DFT results

Within DFT (r2SCAN), orthorhombic Y2Co2Ga [#71] is found to have an on-site magnetic moment m_Y of -0.11 μB and an on-site magnetic moment m_Co of 1.53 μB.
dysprosium gallium garnet (DyGG) was studied in DFT (r2SCAN), where its heat of formation equals -2.84 eV/atom.
Sr2Rh2Al [Immm] was studied in DFT (r2SCAN), where its σ_abs/V for a small spherical nanoparticle in water at λ = 400–700 nm equals 21 μm²/μm³ and its σ_abs/V for a small spherical nanoparticle in water at λ = 700–1350 nm equals 7.9 μm²/μm³.
Within DFT (r2SCAN), tetragonal Co4PdAl5 [#123] is found to have a shear modulus of 108 GPa, a tensile modulus of 269 GPa, a Poisson's ratio of 0.25, a density ρ of 6.61 g/cm³, a bulk modulus of 176 GPa and a universal anisotropic index of 0.46.
Within hybrid DFT (HSE06), orthorhombic Rb5NbS4F2 [#38] is found to have a calculated E_g of 3.62 eV.
monoclinic Ti2Nb3Al4 [#12] was studied in DFT (r2SCAN), where its heat of formation equals -0.37 eV/atom.
Ra3InS4Cl [I4/mcm] was studied in r2SCAN+rVV10, where its modulus of the sulfur nuclear quadrupole coupling e²Qq/h equals 12.9 MHz, its highest pure quadrupole resonance frequency of sulfur equals 6.50 MHz, its V_zz(Cl) equals 0.35 ×10²¹ V/m², its η of the EFG at Cl equals 0.00, its modulus of the chlorine nuclear quadrupole coupling e²Qq/h equals 0.699 MHz and its highest pure quadrupole resonance frequency of chlorine equals 0.349 MHz.
tetragonal Zr2NbIr [#123] was studied in DFT (r2SCAN), where its L* value equals 82, its CIE a* equals 0.00, its CIELAB b* (+ yellow, − blue) equals 4 and its C* equals 4.